Within DFT-r2SCAN, Cl substituting for Si at the coincidence interface of tetragonal WSi2(110) with Ta-terminated WC-type TaN(0001) (one solute atom per 0.71 nm², matched at 4:9 surface cells, rotated by 0.2°, TaN strained by 3.1% and 2.3%) (remark: not checked against measurements; an idealized interface, with no sites tried inside the TaN; the host has moments that may be an artifact; the conductor would break within itself first) is found to have an E_seg^surf for solute left on TaN after separation (reference: substitutional site in bulk WSi2, negative if bound) of -6.84 eV.

W-site Cl at the commensurate tetragonal WSi2(110)/TiN(111) heterointerface, Ti-terminated on the TiN side (area per solute 0.71 nm², supercell with 4:9 surface cells, rotation angle 0.2°, in-plane strains in TiN of 1.2% and 0.4%) was studied in DFT-r2SCAN (remark: not checked against measurements; an idealized interface, with no sites tried inside the TiN; the conductor would break within itself first), where its E_seg^surf for solute left on TiN after separation (reference: substitutional site in bulk WSi2, negative if bound) equals -8.80 eV.

B substituting for Si at the coincidence interface of tetragonal WSi2(110) with Si-terminated 3C-SiC(111) (area per solute 0.71 nm², supercell with 4:9 surface cells, rotation angle 0.2°, in-plane strains in SiC of -1.7% and -2.5%) was studied in DFT-r2SCAN (remark: not checked against measurements; an idealized interface, with no sites tried inside the SiC), where its energy to move a solute from a substitutional site in bulk WSi2 to the WSi2 fracture surface (negative if bound) equals -0.06 eV.